DFT results

Task: estimate the ωB97X-D3(BJ) result for the TaI4 + GeH3I abstraction channel of the gas-phase TaI5 + GeH3 reaction.
Answer: partial atomic charge (Hirshfeld) on Ta in product 1 0.28 e, new Ge–I bond length in the second product 2.49 Å, Mayer bond index for the Ge-I bond formed in the second product 1.04 and Hirshfeld charge on Ge in the second product 0.27 e

Task: estimate the ωB97X-D3(BJ) result for the gas-phase abstraction Ta((CH3)3CN)(N(CH3)2)3 + CH3 → Ta(CH3C(CH2)(CH3)N)(N(CH3)2)3 + CH4.
Answer: partial atomic charge (Hirshfeld) on Ta in product 1 0.67 e, new C–H bond length in the second product 1.10 Å, Mayer bond index for the C-H bond formed in the second product 1.00 and Hirshfeld charge on C in the second product -0.17 e